Simulation summary

When Al substituting for Si in SiGe (P3m1) (1 in 18) is calculated with rSCAN (remark: doubtful: it includes the strain energy of another functional's geometry), the ΔE_sub is 0.3 eV.